Simulation summary

gallium zinc oxide (amorphous, 1 Ga per 5 Zn), Zn atom (bonded to 4 O; 3.62 Å from the defect) at interstitial H (charge -1; as H on metal; nearest metals Zn at 1.6 Å, Zn at 1.8 Å, Zn at 2.6 Å, Ga at 2.9 Å and Zn at 3.2 Å)
functional: r2SCAN meta-GGA
remark: not checked against measurements; a learned potential made the glass; usually not the lowest form at this charge; without the cell's charged background, about 0.2 eV higher per unit of positive charge; with the core hole its sign may differ
Zn 1s binding energy shift in the initial-state approximation, relative to the Zn mean in the pristine film: -0.19 eV
initial-state contribution to the Zn 1s binding energy shift, referenced to the same atom with no defect present: -0.15 eV

gas-phase dissociative ionization e⁻ + CF3COMe → CF3C(O)CH2⁺ (rearranged) + H + 2 e⁻, parent molecule: 1,1,1-trifluoroacetone
functional: CCSD(T)//ωB97X-D3(BJ)
0 K thermochemical limit for the reaction: 13.74 eV

Si (silicon) in Fd-3m, #227, Au_Si at the extrinsic Frank partial, Burgers vector 1/3⟨111⟩, line along ⟨110⟩, fault plane (111), core structure: 5/7 ring, with every atom fourfold, one defect per 15.4 Å of line
functional: HSE06 on r2SCAN geometries
remark: the same calculation in r2SCAN missed its lab check
segregation energy to the dislocation with E<sub>F</sub> at VBM + 0.19 eV, sign chosen so that positive means attraction: 1.72 eV
segregation energy to the dislocation with E<sub>F</sub> at VBM + 0.8 eV, sign chosen so that positive means attraction: 2.28 eV

dissociative attachment process e + NiPr<sub>2</sub> → H⁻ + (CH<sub>3</sub>)<sub>2</sub>CHNC(CH<sub>3</sub>)<sub>2</sub> in the gas phase, parent molecule: diisopropylaminyl radical
functional: r2SCAN-D4//ωB97X-D3(BJ)
remark: not checked against measurements
0 K thermochemical limit for the reaction: 0.67 eV

reaction NbCp(CO)4* → Nb(cyclo[CCHCHCHCH])(CO)4* + H* on Si-terminated NbSi2(10-12)
functional: optB88-vdW//rev-vdW-DF2
remark: the same calculation in rev-vdW-DF2 missed its lab check; the surface itself rearranges; the barrier may be far too high, as the path may not begin at the reactant's lowest pose; only an estimate, as no saddle converged
reaction barrier measured from the adsorbed reactant: 0.90 eV
E<sub>TS</sub> relative to the gas-phase reactant: -0.59 eV

wurtzite AlN with Er on 41.7% of the cation sites, stress-free, one quasi-random Al28Er20N48 cell
functional: DFT (PBEsol)
open-circuit LA velocity along c, v<sub>L</sub>^D: 5.96 km/s

aluminum in place of an zirconium atom in amorphous Zr<sub>61</sub>Ni<sub>39</sub>, mean value over the sites sampled
functional: PBEsol on r2SCAN geometries
remark: not checked against measurements; a learned potential made the glass; only 2 sites gave a value
substitutional formation energy referenced to bulk Al and bulk Zr: -0.47 eV

vacant O site near the interface of the HfO<sub>2</sub>/SiO<sub>2</sub> stack on the (001) face of Si, 0.3 Å into the Si from interface 1, the upper (001) face of Si against SiO2, total charge +1, reaction: Si-H-Si → Si-Si + H on a nearby anion
functional: HSE06 hybrid DFT
remark: one path at one site in one model; not checked against measurements
E<sub>a</sub> (forward): 2.17 eV

monolayer h-BN, reaction HfCl4 → HfCl3* + Cl* (dissociative adsorption), 1.35 nm² supercell
functional: r2SCAN+rVV10
remark: the saddle may be that of another motion
change in zero-point energy from the adsorbed initial state to the transition state: -0.01 eV
zero-point vibrational energy (ZPVE) correction to the transition state energy with respect to the isolated reactants: 0.00 eV

polar o-phase (Pca21) ZrO<sub>2</sub> (111) film with 2 layers of metal ions and vacuum on both sides, 1 by 2 cell, polar axis c, positive face gains and negative face loses 1 O²⁻ per 92 Å² cell, face names follow the film's polarization when cut
functional: LDA on r2SCAN+rVV10 geometries
remark: not checked against measurements; the film left that phase as it relaxed, and what it became depends on the search
surface excess energy per unit area relative to the parent crystal, averaged over both sides: 1.275 J/m2
energy above the bulk monoclinic (P21/c) polymorph: 950.6 meV per cation
formation energy per surface charge pair, referenced to the bare film (negative values are favorable): -1.524 eV
vacuum level of the positively polarized surface relative to the negatively polarized surface: 0.03 eV

wurtzite AlN in P63mc, W on Al's site, charge +1, 2 unpaired electrons, no free-carrier scattering, 1e20 defects/cm³, averaged over directions
functional: PBEsol (partly with r2SCAN force constants) + T-matrix and Boltzmann transport
remark: the same calculation in r2SCAN missed its lab check on dopants that give free carriers; the defect's scattering is probably a little low; leaves out scattering by the defect's spin or reorientation
κ<sub>L</sub> (300 K, defect IFC perturbation only): 191 W/m·K

fragmentation of surface-bound SiI<sub>2</sub>N(C(CH<sub>3</sub>)(NCH<sub>3</sub>))(CH<sub>3</sub>) into SiI<sub>2</sub> and N,N'-dimethylacetamidinate (Me-amd) adsorbates on δ-Ni<sub>2</sub>Si(100) with nickel termination (lattice constants b < a < c), Me-amd: N,N'-dimethylacetamidinate
functional: harmonic transition-state theory on rev-vdW-DF2
remark: this method missed its lab check on barriers; the barrier may be too low, as DFT didn't follow the whole path
log10 of the forward rate constant in s⁻¹ at 200 °C: 11.1
log10 of the forward rate constant in s⁻¹ at 300 °C: 11.4
log10 of the forward rate constant in s⁻¹ at 400 °C: 11.7

(2×2)-O_fcc/Ir(111) at θ_O = 0.25, O atom (in O2; bonded to O, and to Ir of the surface) of reacted O3 (split into O2 (on Ir) and O (on Ir)), adsorption density 0.98 nm⁻²
functional: PBEsol ΔSCF on r2SCAN+rVV10 geometries
remark: not checked against measurements; other products may be lower
core-level O 1s binding-energy shift (relative to O bonded to 2 O in gaseous O3, after adding the adsorbate-free surface's work function): -10.63 eV

amorphous InGaZnO<sub>4</sub> quenched at 3 K/ps, Zn atom (neighbours O at 1.93, 1.94 and 1.97 Å; H at 1.69 Å; nearest metal Zn at 2.79 Å; 1.69 Å from the defect) at an O vacancy holding one H (charge +1; as H on metal; the missing O was bonded to 1 In, 1 Ga and 1 Zn; nearest metals In at 1.7 Å, Ga at 2.1 Å, Zn at 2.2 Å, Zn at 2.8 Å and Ga at 3.0 Å)
functional: r2SCAN meta-GGA
remark: not checked against measurements; a learned potential made the glass; without the cell's charged background, about 0.2 eV higher per unit of positive charge; with the core hole its sign may differ
Zn 1s binding energy shift in the initial-state approximation, relative to the Zn mean in the pristine film: 0.57 eV
initial-state contribution to the Zn 1s binding energy shift, referenced to the same atom with no defect present: 0.29 eV

interstitial W inside the layer in free-standing monolayer 2H-WTe2
functional: rev-vdW-DF2
favoured charge state q for E<sub>F</sub> in the middle of the gap: 0.00 e

low-cristobalite SiO<sub>2</sub> (101) facet carrying trimethylsilyloxy groups at 2.4/nm² and OH at 2.4/nm², surface Si atom (bonded to O and 2 C, and to O of the adsorbate; 1.3 Å below the adsorbate-free surface's top heavy atom) beside reacted acetone (turned into C4H9O (with CH3 from the slab, on Si)), adsorption density 0.61 nm⁻²
functional: r2SCAN on r2SCAN+rVV10 geometries
remark: one of several forms of this termination; other products may be lower
atoms-in-molecules (AIM) charge on Si in the ground state: 3.01 e
QTAIM charge of Si in the presence of the core hole, including the hole's charge: 2.60 e